Formula	Symmetry	Case	Method	Remark	¹⁸⁹Os anisotropic hyperfine parameter b (A∥ = a + 2b) [MHz]
InGaZnO4	P2/m	Os on Ga's site, Ga and Zn ordered in rows, charge 0, spin 3/2, about Cs symmetry, nucleus: Os with 5 O at 1.95 to 2.22 Å, part of the defect and with the most spin	PBEsol on HSE06 geometries	transition-metal guests' couplings missed their lab check; the orbital term is left out, and may be large; the isotropic part lacks core polarization	-28.3
C	Fd-3m	Os on C's site, charge +1, spin 1/2, about D2d symmetry, nucleus: Os with 12 C at 1.83 to 2.59 Å, part of the defect and with the most spin	r²SCAN on HSE06 geometries	transition-metal guests' couplings missed their lab check; another electronic state than HSE06's; the orbital term is left out, and may be large; the isotropic part lacks core polarization; in a test radical the isotropic part was over 25% off the all-electron value	-64.4
baddeleyite (zirconia)	-	Os_Zr center, charge 0, spin 1, about C1 symmetry, nucleus: Os with 6 O at 1.92 to 2.15 Å, part of the defect and with the most spin	r²SCAN on HSE06 geometries	transition-metal guests' couplings missed their lab check; the orbital term is left out, and may be large; the isotropic part lacks core polarization; in a test radical the isotropic part was over 25% off the all-electron value	41.1